First-principles data

## Cs2F6MnPd (Fm-3m, no. 225)
r2SCAN+U results
magnetization M: 0.30 μ_B/atom

## ClEu2P (R-3m, no. 166)
r2SCAN+rVV10 results
magnetization M: 3.50 μ_B/atom

## HMn2O4 (Pc, no. 7)
r2SCAN+U results
magnetization M: 1.00 μ_B/atom

## B5BeY3 (P-62m, no. 189)
r²SCAN results
magnetization M: 0.00 μ_B/atom

## FeThI5Cl (P1)
r2SCAN+U results
magnetization M: 0.00 μ_B/atom

## Cs3InSn4 (Cmcm, no. 63)
r²SCAN results
magnetization M: 0.00 μ_B/atom

## AsCs2SbSn (Ima2, no. 46)
r²SCAN results
magnetization M: 0.00 μ_B/atom

## Br6Mg2Zr (R3m, no. 160)
r2SCAN+rVV10 results
magnetization M: 0.00 μ_B/atom

## Ba2O2Pt (I4/mmm, no. 139)
HSE results
magnetization M: 0.00 μ_B/atom

## NaHgF4 (I-4m2)
HSE results
magnetization M: 0.00 μ_B/atom

## Ti2Al5Si (I-4m2)
r²SCAN results
magnetization M: 0.00 μ_B/atom

## BiCl6Cs (Fm-3m, no. 225)
r2SCAN+rVV10 results
magnetization M: 0.00 μ_B/atom